| crystal | case | functional | remark | log₁₀ K_bind (25 °C) |
|---|---|---|---|---|
| complexation equilibrium [Co(H₂O)₆]²⁺ + C₂O₄²⁻ ⇌ [Co(C₂O₄)(H₂O)₄] + 2 H₂O in water | ligand, in any protonation state: oxalate | LC-ωPBE-D3(BJ)/SMD//B3LYP-D4 with no outer waters | the same calculation in ωB97M-V/SMD missed its lab check; the method's mean absolute error on like measurements is 8.8 log units | 14.9 |